DFT results

PBEsol predicts that LaRuZn in No. 189 has a density of states within about 0.2 eV of the Fermi level of 0.607 states/eV per atom.

HISS predicts that Na substituting for Ca in Ca2PtAu in No. 225 (substituted fraction x = 1/16) has a density of states within about 0.4 eV of the Fermi level of 0.321 states/eV per atom.